{"formula": "Ni4Ru2WNbSi10", "sg": "C2", "case": "at 4.5 GPa", "xc": "DFT (LDA)", "DOS within ~0.4 eV of E_F [states/eV per atom]": 0.288}
{"formula": "GaInRb2As2O", "sg": "Cm", "case": "at 2 GPa", "xc": "DFT-PBEsol", "remark": "doubtful", "electron band mass [m_e]": 0.15}
{"formula": "GaZn3Sr", "sg": "I4mm", "xc": "DFT-r2SCAN", "volume [Å^3/atom]": 20.1}
{"formula": "URbO3Cl", "sg": "P21/m", "case": "ε = +3% along [100], all other strain components zero", "xc": "DFT-r2SCAN", "lowest optical-branch frequency at the BZ center (negative for an imaginary mode) [cm-1]": 36.73, "mean electronic dielectric constant ε_∞": 3.249, "isotropically averaged refractive index n(λ → ∞)": 1.803}
{"formula": "Al2Co8MoTa", "sg": "P3m1", "xc": "DFT-r2SCAN", "net magnetic moment μ [Bohr magnetons per atom]": 1.12}
{"formula": "Cu2BrI", "case": "2D sheet", "xc": "MS2", "remark": "doubtful", "EA [eV]": 3.26}
{"formula": "CsPo", "sg": "F-43m", "xc": "PET-MAD-S 1.6 (machine-learned potential)", "volume [Å^3/atom]": 98.5}
{"formula": "C2Cl4N3P", "sg": "Cmcm", "case": "-1% strain applied along the [001] axis", "xc": "HSE06+D3", "remark": "doubtful", "electron band mass [m_e]": 4.30}
{"formula": "Zr3LiO6", "sg": "Cm", "xc": "SevenNet-l3i5 (machine-learned potential)", "heat of formation [eV per atom]": -3.00}
{"formula": "Sn2Pd2Y", "sg": "I4/mmm", "xc": "PET-MAD-S 1.6 (machine-learned potential)", "lowest optical-branch frequency at the BZ center (negative for an imaginary mode) [cm-1]": 31.32}
{"formula": "Co2Pt2Ni", "sg": "Imm2", "case": "-2.25% biaxial strain in the (001) plane", "xc": "CHGNet 0.3.0 (machine-learned potential)", "volume [Å^3/atom]": 12.8}
{"formula": "KNiO6I", "sg": "P312", "case": "+1.2% uniaxial strain along [0001]", "xc": "DFT (LDA)", "strain-induced change in total energy [meV/atom]": 0.255, "σ_uniaxial (tensile > 0) [GPa]": 0.647}
{"formula": "AuNb2C", "sg": "P63/mmc", "case": "under biaxial strain of +2% in the (11-20) plane", "xc": "vdW-DF-cx", "DOS within ~0.2 eV of E_F [states/eV per atom]": 0.541}
{"formula": "CrPd3", "sg": "I4/mmm", "case": "at 7.5 GPa", "xc": "TM", "net magnetic moment μ [Bohr magnetons per atom]": 0.68}
{"formula": "Al3PtCu2", "sg": "P4/mmm", "xc": "mBEEF", "heat of formation [eV per atom]": -0.58}
{"formula": "InPd", "sg": "C2/m", "xc": "MACE-MPA-0 (machine-learned potential)", "Hill-averaged shear modulus G_H [GPa]": 37.39, "modulus of elasticity (Hill average) [GPa]": 99.00, "energy relative to the CsCl-type phase [meV/atom]": -8.21, "VRH Poisson's ratio": 0.324, "longitudinal sound velocity v_l (polycrystalline) [km s⁻¹]": 3.885, "speed of sound (shear waves, polycrystal) [km s⁻¹]": 1.983}
{"formula": "C8H14O4", "sg": "P1", "case": "under biaxial strain of +0.5% in the (010) plane", "xc": "r²SCAN+D3(BJ)", "remark": "doubtful", "hole effective mass m_h* harmonically averaged over directions [m_e]": 3.782}
{"formula": "Sr2CrTaO6", "sg": "P4/mcc", "xc": "evGW0@r²SCAN", "remark": "not the ground state", "absorption edge at α = 10 μm⁻¹ [eV]": 4.677, "R(589 nm) [%]": 13.05, "RI at 589 nm": 2.131, "Im(ñ) at 589 nm": 0.000, "RI at 193 nm": 2.500, "Im(ñ) at 193 nm": 0.639}
{"formula": "Ni4Au3", "sg": "C2/m", "xc": "PET-OMat-S (machine-learned potential)", "lowest optical-branch frequency at the BZ center (negative for an imaginary mode) [cm-1]": 77.03}
{"formula": "Sn5AgSb4", "sg": "I4/mmm", "xc": "MGGAC", "theoretical energy band gap [eV]": 0.00}
{"formula": "alpha-Ti3C2Si", "case": "[11-20]–[0001] shear strain: +2.25%", "xc": "DFT-r2SCAN", "mean distance to the closest neighbouring atom [angstrom]": 2.191, "shortest C nearest-neighbour distance [angstrom]": 2.079, "longest C bond length in the first coordination shell [angstrom]": 2.200}
{"formula": "SnAg4Sc5", "sg": "P4/mmm", "xc": "DFT-PBEsol", "volume [Å^3/atom]": 19.9}
{"formula": "SnCuAg2S4", "sg": "I-42m", "xc": "r²SCAN+D3(BJ)", "DOS within ~0.2 eV of E_F [states/eV per atom]": 0.613}
{"formula": "Co2MnCrZr2", "sg": "Cmcm", "case": "+3% biaxial (100) strain at constant perpendicular cell length", "xc": "DFT-PBEsol", "remark": "doubtful", "DOS within ~0.4 eV of E_F [states/eV per atom]": 1.233, "spin polarization near E_F [%]": -7.69, "largest single-site spin moment (m_max) [μB]": 1.919, "strain-induced change in total energy [meV/atom]": 30.32, "mean in-plane stress σ_∥ (positive = tensile) [GPa]": 10.97}
{"formula": "SrBa2Ag3AsSb2", "sg": "Amm2", "xc": "PET-OMat-S (machine-learned potential)", "remark": "without LO-TO splitting", "maximum zone-center phonon frequency (no LO-TO splitting) [cm-1]": 153}
{"formula": "SnAu2Ag2", "sg": "P3m1", "case": "in the unit cell of In2Au2Sn", "xc": "MS0", "remark": "doubtful", "DOS within ~0.2 eV of E_F [states/eV per atom]": 0.354}
{"formula": "weberite-type CrNiNa2F7", "case": "under biaxial strain of -1.5% in the (001) plane", "xc": "DFT-PBEsol", "electron band mass [m_e]": 2.46}
{"formula": "Co8Ir", "sg": "I4/mmm", "xc": "DFT-r2SCAN", "remark": "doubtful: it includes the strain energy of another functional's geometry", "heat of formation [eV per atom]": 0.00}
{"formula": "AgWSr2O6", "sg": "C2/m", "xc": "TM", "remark": "doubtful: it includes the strain energy of another functional's geometry", "heat of formation [eV per atom]": -2.19}
{"formula": "RbCoC4O4", "sg": "I-4", "xc": "BEEF-vdW", "hole effective mass m_h* harmonically averaged over directions [m_e]": 4.430}
{"formula": "RuMnSc10", "sg": "P-1", "xc": "MACE-MPA-0 (machine-learned potential)", "compression modulus [GPa]": 51}
{"formula": "Hf2GeSiO8", "sg": "P-4m2", "case": "under biaxial strain of +0.5% in the (001) plane", "xc": "mBJ", "hole effective mass m_h* harmonically averaged over directions [m_e]": 3.140}